DFT results

With r2SCAN, we obtain for rhombohedral Sc<sub>2</sub>GeSe<sub>4</sub> (#160) a theoretical HOMO-LUMO energy gap ΔE<sub>HL</sub> of 0.134 eV. With BEEF-vdW, we obtain for Sb substituting for Si in Ag2CuSiS4 (I-4) (1 in 4) a density of states within about 0.4 eV of the Fermi energy of 0.593 states/eV per atom. With PBEsol, we obtain for a slab cut parallel to the (0001) plane of FeMn<sub>3</sub> (thickness ≈ 12 Å, indexed as {0001} in the underlying hexagonal cell, Sn substituted for the outermost Fe) a theoretical bandgap energy of 0.00 eV. Calculations on a neutral Ag vacancy in SrAgVO4 (P21/m) (28-atom cell, from the pure elements) with PBEsol yield a formation energy E<sub>f</sub> of 0.65 eV. With r2SCAN+D3(BJ)-ATM, we obtain for substitutional Ta on the Zr site in orthorhombic Al<sub>3</sub>Au<sub>2</sub>RhZrHf<sub>2</sub> (#38) (on 1 of 4 sublattice sites) a ΔE<sub>sub</sub> of 1.47 eV. With LDA, we obtain for monoclinic Ga<sub>5</sub>ZnAg<sub>6</sub> (#12) a density of states within about 0.4 eV of the Fermi energy of 0.323 states/eV per atom. Calculations on a neutral missing Zn atom in triclinic Ga<sub>2</sub>ZnS<sub>2</sub>Te<sub>2</sub> (#1) (35-site supercell) with PBEsol0 yield a theoretical HOMO-LUMO energy gap ΔE<sub>HL</sub> of 1.753 eV. With HSE06, we obtain for trigonal BiRhBaO<sub>6</sub> (#149) (remark: doubtful) a theoretical widest band gap in the vicinity of the Fermi level of 1.191 eV. Calculations on tetragonal Mo<sub>2</sub>Ti<sub>3</sub>Ta (#123) with EAM (force field) yield a volume per atom of 16.9 Å^3/atom. With PBEsol+DMFT, we obtain for trigonal NiRuSrO<sub>6</sub> (#149) a largest paramagnetic-state d-shell local moment at long times of 1.396 Bohr magnetons and a largest instantaneous d-electron local moment of 2.074 Bohr magnetons. Calculations on SmRu2Si2 (I4/mmm) with PBEsol+SOC yield a net spin moment of 1.13 Bohr magnetons per atom. Calculations on a (110) slab of orthorhombic SnGe<sub>5</sub> (#36) (12.3 Å thick hydrogen-passivated film) with vdW-DF-C09 yield a valence band maximum below the vacuum level of 4.36 eV. With PBEsol, we obtain for monoclinic GaIn<sub>2</sub>ScN<sub>4</sub> (#8) a volume per atom of 11.5 Å^3/atom. Calculations on a nanosheet of monoclinic Mo<sub>4</sub>S<sub>5</sub>Se<sub>2</sub>Te (#6) (1L nanosheet) with r2SCAN+D3(BJ) (remark: doubtful) yield an electron affinity (EA) of 3.86 eV. Calculations on a neutral missing I atom in tetragonal NbCs<sub>2</sub>Cl<sub>4</sub>I<sub>2</sub> (#139) (36-site supercell) with r2SCAN+SOC yield a density of states within about 0.4 eV of the Fermi energy of 0.788 states/eV per atom. With r2SCAN, we obtain for the (110) surface of Ba2Pt3 (Cmce) (9.7 Å film) a density of states within about 0.2 eV of the Fermi energy of 0.378 states/eV per atom.